DFT results

β-Si3N4 (0001) with surface densities of 6.0 nm⁻² for NH2 and 6.0 nm⁻² for NH, surface N atom (bonded to 2 H and Si, and to Al of the adsorbate; donating an H bond to N; level with the adsorbate-free surface's top heavy atom) beside intact adsorbed AlEt3, 0.67 nm⁻² coverage by HSE06 ΔSCF on r2SCAN+rVV10 geometries (remark: its lab check passed, but had no case like this) → N 1s binding energy (referenced to the vacuum level of the adsorbate-free surface, calibrated to one measured line) 402.70 eV, N 1s CLS relative to the substrate component 2.26 eV
dehydrated a-SiO2 (strained, exposed Si sites, 1.4 free OH nm⁻²), N atom (in C2H6N; bonded to 2 C, and to Si of the surface) of reacted Ta(NMe2)5 (split into C8H24N4Ta (on O) and C2H6N (on Si)), 0.69 nm⁻² coverage by HSE06 ΔSCF on r2SCAN+rVV10 geometries (remark: its lab check passed, but had no case like this; one small patch, and a learned potential made the glass; the surface is metastable, as it has a lower form; other products may be lower) → N 1s binding energy (referenced to the vacuum level of the adsorbate-free surface, calibrated to one measured line) 404.57 eV
clean Si(100)-p(2×2) with buckled dimers, N atom (bonded to 3 Si of the surface) of reacted NF3 (split into N (on Si) and 3 × F (on Si)), 0.85 nm⁻² coverage by HSE06 ΔSCF on r2SCAN+rVV10 geometries (remark: other products may be lower) → N 1s binding energy (referenced to the vacuum level of the adsorbate-free surface, calibrated to one measured line) 402.42 eV
hydroxylated m-HfO2(-111) slab with 2.3 singly coordinated and 2.3 bridge-bonded OH groups per nm² of surface, N atom (bonded to N and O) of intact adsorbed N2O, 0.76 nm⁻² coverage by PBEsol ΔSCF on r2SCAN+rVV10 geometries (remark: its lab check passed, but had no case like this; less sure, as electrons probably drifted into a level that the hole pulls down) → N 1s binding energy (referenced to the vacuum level of the adsorbate-free surface, calibrated to one measured line) 410.45 eV
amorphous HfO2 layer between (001)-oriented TiN electrodes with an additional 5.2 oxygen atoms per square nanometre, added N atom (bonded to 1 N at 1.38 Å, 2 Ti at 1.99 to 2.04 Å and 1 Hf at 2.28 Å; 1.2 Å outside the electrode's outer plane) at interstitial N (1.2 Å outside the electrode's outer plane) in a stack by r2SCAN ΔSCF (remark: atoms' shifts narrowly missed their lab check; one small model of the interface; the stack has a lower, rebuilt form; includes a wider rearrangement of the stack) → binding energy of the nitrogen 1s core level from the Fermi energy, calibrated using one experimental line 397.39 eV, N 1s core-level shift (CLS) referenced to the mean binding energy within the electrode in the absence of the defect 0.11 eV
metal-insulator-metal stack (monoclinic HfO2(010), W(110) electrodes, O excess of 5.6 atoms/nm²), added N atom (bonded to 2 W at 1.97 to 2.14 Å and 2 Hf at 2.08 to 2.26 Å; 1.7 Å into the monoclinic HfO2(010) from the electrode's outer plane) at interstitial N (1.7 Å into the monoclinic HfO2(010) from the electrode's outer plane) in a stack by LAK ΔSCF on r2SCAN geometries (remark: atoms' shifts narrowly missed their lab check; one small model of the interface; atoms move off their sites; the oxide's binding energies are probably too high) → binding energy of the nitrogen 1s core level from the Fermi energy, calibrated using one experimental line 396.06 eV
AlN(0001), with NH2 on three in four of the top Al atoms and NH3 on the rest, surface N atom (bonded to 3 H and Al; donating 2 H bonds to N, donating an H bond to O; 0.1 Å below the adsorbate-free surface's top heavy atom) beside reacted acetic acid (split into C2H3O2 (with no bond to the surface) and H (on N)), coverage 1.00 per nm² by PBEsol ΔSCF on r2SCAN+rVV10 geometries (remark: its lab check passed, but had no case like this; the slab has an unscreened polarization field; the slab's own field lowers the top's lines by roughly 0.55 eV against the substrate's; other products may be lower) → N 1s binding energy (referenced to the vacuum level of the adsorbate-free surface, calibrated to one measured line) 402.90 eV, N 1s CLS relative to the substrate component 2.05 eV
1 ML H(fcc)/Ru(0001), N atom (in C6H16N, which has no bond to the surface; bonded to H and 3 C) of reacted NEt3 (turned into C6H16N (with H from the slab, with no bond to the surface)), 0.99 nm⁻² coverage by r2SCAN ΔSCF on r2SCAN+rVV10 geometries (remark: its lab check passed, but had no case like this; other products may be lower; the hole is probably overscreened in this small cell; a charge-transfer final state, so the main line may lie higher) → binding energy Eb of the nitrogen 1s level with respect to the Fermi energy after calibration to one experimental line 402.77 eV